First-principles data

When Sr2Pt3GaAl4 (P-4m2, No. 115) is calculated with r2SCAN meta-GGA, the position of the reflectivity dip is 720 nm and the reflectance R(λ_dip) is 63 %. We ran r2SCAN+U+rVV10 on CsCoAsCl6 (C2, No. 5) and found that its volume per atom is 30.6 Å^3/atom. We ran r2SCAN meta-GGA on Sc3In (Pmmn, No. 59) and found that its partial DOS of Sc 3d states at EF per eV and Sc atom is 0.73, its partial DOS of In 5s states at EF per eV and In atom is 0.010 and its partial DOS of In 5p states at EF per eV and In atom is 0.17. When Pb4HgBr8 (C2/m, No. 12) is calculated with r2SCAN+rVV10, the E above hull is 73 meV per atom, the atomization energy per atom is 2.82 eV per atom, the crystallographic density Dx is 5.83 g/cm³ and the SOC-corrected formation energy is -0.807 eV per atom. We ran HSE06 hybrid DFT on CsTlCu2I4 (I222, No. 23) and found that its computed lowest direct bandgap is 3.85 eV, its computed E_gap with SO coupling is 3.07 eV and its computed direct gap Eg,dir with spin-orbit coupling included is 3.14 eV. We ran r2SCAN meta-GGA on Cu2Au3Zn4 (C2/m, No. 12) and found that its ⟨ε2^inter⟩ (800–2500 nm) is 34. When CaCoGa2 (R-3m, No. 166) is calculated with r2SCAN meta-GGA, the bare conduction-electron plasma energy Ep is 3.58 eV, the first (lowest) plasmon energy is 13.32 eV, the −ε1/ε2 at 633 nm is 0.77, the total solar absorptance of an opaque surface is 40 %, the light transmittance τv of a 10 nm layer is 42 % and the ⟨ε2^inter⟩ (800–2500 nm) is 40. When Y2Rh3Ge (P63/mmc) is calculated with r2SCAN meta-GGA, the optical absorption per unit volume of a small spherical particle in water between 400 and 700 nm is 13 μm²/μm³ and the optical absorption per unit volume of a small spherical particle in water between 700 and 1350 nm is 4.5 μm²/μm³. When Sr3Pt2Cu4 (C2/m) is calculated with r2SCAN meta-GGA, the real part of the relative permittivity at 633 nm is 2.4 and the imaginary part of the dielectric function at 633 nm is 11. When SrCo3P2 (C2/m, No. 12) is calculated with r2SCAN meta-GGA, the enthalpy of formation is -0.60 eV per atom. We ran r2SCAN+rVV10 on K9O2Br3F (P-3m1) and found that its light transmittance τv of a 10 nm layer is 99 %, its spectral width of the indefinite-permittivity range is 0.00 eV and its ⟨ε2^inter⟩ (800–2500 nm) is 0.25. When CaLaZn4 (Imm2, No. 44) is calculated with r2SCAN meta-GGA (remark: metallic, and in good metals electrons carry most of the heat), the Pugh ratio (K/G) is 2.37, the longitudinal sound velocity is 3.72 km s⁻¹, the sound velocity vT (shear mode) is 1.93 km s⁻¹, the vm is 2.16 km s⁻¹, the θD is 232 K and the κ_min is 0.55 W/(m K). We ran r2SCAN meta-GGA on Tl2CaHgF6 (P-1, No. 2) and found that its average partial charge on thallium by Bader partitioning is 0.88 e, its average partial charge on calcium by Bader partitioning is 1.67 e, its average partial charge on mercury by Bader partitioning is 1.32 e and its average partial charge on fluorine by Bader partitioning is -0.79 e. We ran r2SCAN meta-GGA on SBN50 (P4/mmm, No. 123) and found that its conduction-band density-of-states effective mass is 1.7 m_0, its NC (300 K) is 5.7e+19 cm⁻³, its energy difference between the first and second conduction bands is 0.00 eV, its hole eff. mass is 2.2 m_0, its hole DOS mass mdh is 8.6 m_0 and its valence band effective density of states Nv at 300 K is 6.3e+20 cm⁻³. We ran r2SCAN meta-GGA on Sr3Zn2 (P4/mbm, No. 127) and found that its bare plasma frequency ωpl is 2.73 eV, its rms electron group velocity at EF is 3.29 ×10⁵ m/s, its product of resistivity and mean free path is 23.4 ×10⁻¹⁶ Ω m², its ħω_p,min is 2.63 eV, its ωp,max is 2.92 eV and its ρ × λ (best axis) is 19.2 ×10⁻¹⁶ Ω m². We ran r2SCAN meta-GGA on Y2Ni2Zn (C2/c, No. 15) and found that its partial DOS of Y 4d states at EF per eV and Y atom is 0.79, its partial DOS of Ni 3d states at EF per eV and Ni atom is 0.37 and its partial DOS of Zn 3d states at EF per eV and Zn atom is 0.010.